crystal, symmetry, system, method, result
NiSi, Pnma, "randomly located hydrogen interstitial defects (H_i), c = 12.0/100 per lattice site", PBEsol, typical nearest-neighbor distance d(H–H) 3.29 Å; typical distance d(H–Ni) to the closest Ni atom 1.67 Å; typical distance d(H–Si) to the closest Si atom 1.96 Å; typical nearest-neighbor distance d(Ni–Ni) 2.66 Å; typical distance d(Ni–Si) to the closest Si atom 2.28 Å; typical nearest-neighbor distance d(Si–Si) 2.61 Å
Ta2N, P-3m1, "randomly placed H atoms on N sites, 3.0 per 100 lattice sites, or 9% of the N sites", PBEsol, typical nearest-neighbor distance d(H–H) 4.65 Å; typical distance d(H–N) to the closest N atom 3.04 Å; typical distance d(H–Ta) to the closest Ta atom 2.13 Å; typical nearest-neighbor distance d(N–N) 3.05 Å; typical distance d(N–Ta) to the closest Ta atom 2.15 Å; typical nearest-neighbor distance d(Ta–Ta) 2.95 Å